{"formula": "Ba3IrO6", "sg": "P2_1/c", "xc": "r2SCAN", "net spin moment [μ_B/atom]": 0.00}
{"formula": "Ca12Ga8Al3Si12AsN36", "sg": "P1", "xc": "r2SCAN", "net spin moment [μ_B/atom]": 0.00}